First-principles data

We ran DFT-PBEsol on the MoCrC (11$\bar{2}$0) surface in P3m1 (5.9 Å thick layer) and found that its N(E) within ~0.2 eV of E$_F$ is 1.000 states/eV per atom, its spin polarization around the Fermi energy is 5.86 % and its largest atomic spin magnetic moment is 0.830 μ_B. We ran r2SCAN+SOC on the LaRhGe (110) surface in I4$_1$md (6.1 Å thick layer) and found that its N(E) within ~0.2 eV of E$_F$ is 0.752 states/eV per atom. We ran DFT-r2SCAN on the (0001) surface of Mg4Pt3 in R-3m (21.2 Å film) (remark: doubtful) and found that its N(E) within ~0.2 eV of E$_F$ is 0.325 states/eV per atom. We ran DFT-r2SCAN on V5Sn in Cmmm and found that its N(E) within ~0.2 eV of E$_F$ is 0.857 states/eV per atom. When the CoNi (11$\bar{2}$0) surface in P$\bar{6}$m2 (3.7 Å thick layer) is calculated with DFT-PBEsol, the N(E) within ~0.2 eV of E$_F$ is 1.641 states/eV per atom, the spin polarization around the Fermi energy is -82.20 % and the largest atomic spin magnetic moment is 1.974 μ_B. We ran WC on the Fe$_3$Co$_2$Pt (10$\bar{1}$0) surface in P$\bar{3}$m1 (14.0 Å thick layer) and found that its N(E) within ~0.2 eV of E$_F$ is 0.844 states/eV per atom, its spin polarization around the Fermi energy is -56.46 % and its largest atomic spin magnetic moment is 2.851 μ_B. When MgHfSn2 in R-3m is calculated with AM05, the N(E) within ~0.2 eV of E$_F$ is 0.387 states/eV per atom and the mean Fermi velocity ⟨v$_F$⟩ is 7.846 10⁵ m/s. We ran DFT-HSE06 on the NiAgCu$_4$ (10$\bar{1}$0) surface in P$\bar{3}$m1 (4.5 Å thick layer) and found that its N(E) within ~0.2 eV of E$_F$ is 0.229 states/eV per atom, its spin polarization around the Fermi energy is -6.91 % and its largest atomic spin magnetic moment is 0.964 μ_B. We ran DFT-PBEsol on a film with its surfaces parallel to the (010) planes of In$_5$P$_2$Sb$_3$ (film thickness ~9 Å, plane indexed on the ordered lattice, Ga replacing the outermost In atoms) (remark: doubtful) and found that its N(E) within ~0.2 eV of E$_F$ is 0.571 states/eV per atom. When the (001) surface of V10Mn in C2/m (9.7 Å film) is calculated with HISS, the N(E) within ~0.2 eV of E$_F$ is 0.750 states/eV per atom. We ran DFT-HSE06 on the (100) surface of Nb2Co2In in P4/mbm (14.0 Å film) and found that its N(E) within ~0.2 eV of E$_F$ is 0.536 states/eV per atom. When the NbW (111) surface in Fd$\bar{3}$m (11.1 Å thick layer) is calculated with DFT-PBEsol, the N(E) within ~0.2 eV of E$_F$ is 0.878 states/eV per atom. When the Pd$_2$NiTe$_4$ (110) surface in C2/m (7.6 Å thick layer) is calculated with DFT-r2SCAN, the N(E) within ~0.2 eV of E$_F$ is 0.452 states/eV per atom. When the CaPdIn$_2$ (001) surface in Cmcm (7.7 Å thick layer) is calculated with DFT-r2SCAN (remark: doubtful), the N(E) within ~0.2 eV of E$_F$ is 0.592 states/eV per atom. When the CaPtGe (10$\bar{1}$0) surface in P$\bar{6}$2m (6.1 Å thick layer) is calculated with rev-vdW-DF2, the N(E) within ~0.2 eV of E$_F$ is 0.461 states/eV per atom. When the CaNiRuGe$_2$ (100) surface in I$\bar{4}$m2 (6.0 Å thick layer) is calculated with DFT-PBEsol, the N(E) within ~0.2 eV of E$_F$ is 0.714 states/eV per atom.